Relaxed structures from a DFT study of the reaction Ir(CH2CHCH2)* → Ir(CH2CHCH)* + H* on Si-terminated IrSi(011) (axes b < a < c) precovered with 2.5 Cl per nm²

They can include metastable forms and reference structures, such as a clean host or a free molecule. Learned potentials proposed many of the starting structures, and made any amorphous part.

A slab (Cl4Ir48Si48), relaxed in rev-vdW-DF2 with the first 48 atoms held:
100
Lattice="13.176 0 0 -5.5698 11.9409 0 0 0 25" pbc="T T F"
Si 6.923 2.416 6
Si -0.296 2.818 6
Si 2.237 5.401 6
Si 8.194 5.803 6
Si -2.449 8.386 6
Si 3.507 8.788 6
Si 6.04 11.371 6
Si -1.179 11.774 6
Ir 0.398 0.6 6.788
Ir 4.62 2.107 6.788
Ir 8.888 3.585 6.788
Ir -0.066 5.092 6.788
Ir 4.201 6.571 6.788
Ir 8.423 8.078 6.788
Ir -0.485 9.556 6.788
Ir 3.737 11.063 6.788
Ir 6.696 0.194 7.05
Ir 10.963 1.672 7.05
Ir 2.009 3.179 7.05
Ir 6.277 4.657 7.05
Ir -2.677 6.164 7.05
Ir 1.59 7.643 7.05
Ir 5.812 9.15 7.05
Ir -3.096 10.628 7.05
Si 2.703 0.961 7.837
Si 8.66 1.364 7.837
Si 11.193 3.947 7.837
Si 3.973 4.349 7.837
Si 6.506 6.932 7.837
Si -0.713 7.334 7.837
Si 1.82 9.917 7.837
Si 7.777 10.319 7.837
Si 12.434 0.724 8.916
Si 5.215 1.126 8.916
Si 7.747 3.709 8.916
Si 0.528 4.111 8.916
Si 3.061 6.694 8.916
Si 9.018 7.096 8.916
Si -1.625 9.68 8.916
Si 4.331 10.082 8.916
Ir 10.131 0.415 9.704
Ir 1.222 1.894 9.704
Ir 5.444 3.401 9.704
Ir 9.712 4.879 9.704
Ir 0.758 6.386 9.704
Ir 5.025 7.864 9.704
Ir -3.929 9.371 9.704
Ir 0.339 10.849 9.704
Ir 7.512 1.502 9.88
Ir -1.373 2.971 9.902
Ir 2.829 4.487 9.888
Ir 7.119 5.961 9.89
Ir -1.858 7.469 9.886
Ir 2.428 8.941 9.905
Ir 6.635 10.453 9.904
Ir -2.258 11.919 9.893
Si 3.508 2.267 10.716
Si 9.5 2.652 10.723
Si -1.181 5.255 10.725
Si 4.822 5.628 10.719
Si 7.316 8.235 10.744
Si 0.131 8.618 10.733
Si 2.625 11.226 10.722
Si -4.554 11.607 10.73
Si 0.138 2.11 11.918
Si 6.101 2.512 11.922
Si 8.64 5.107 11.92
Si 1.445 5.472 11.883
Si 3.909 8.097 11.889
Si -3.232 8.465 11.884
Si -0.747 11.06 11.916
Si 5.255 11.44 11.893
Ir 6.855 0.289 12.512
Ir 10.966 1.847 12.534
Ir 2.186 3.262 12.511
Ir 6.303 4.84 12.52
Ir -2.502 6.256 12.542
Ir -3.086 10.811 12.543
Ir 1.595 7.811 12.554
Ir 5.963 9.225 12.581
Ir 4.179 1.319 12.731
Ir 8.372 2.879 12.752
Ir -0.502 4.298 12.756
Ir 3.686 5.827 12.76
Ir 8.012 7.31 12.801
Ir -0.989 8.845 12.767
Ir 3.291 10.281 12.765
Ir 7.497 11.834 12.764
Si 9.082 0.637 13.399
Si -0.279 6.591 13.421
Si 5.663 6.991 13.398
Si 8.224 9.603 13.41
Si 1.883 1.051 13.602
Si 4.391 3.604 13.594
Si 10.36 4.019 13.597
Si 0.986 10.003 13.598
Cl 1.715 1.179 15.667
Cl 4.669 3.566 15.651
Cl 10.225 4.167 15.667
Cl 0.831 10.188 15.664
